DFT results

compound  case  method  remark  segregation energy from the same sort of site in bulk CoSi$_{2}$ (negative if bound) at the most stable site [eV]
Mo substituting for Co at the Σ11 (113)[1-10] symmetric tilt grain boundary in fluorite CoSi2  1.07 solute atoms per nm²  DFT-PBEsol  not checked against measurements  -1.57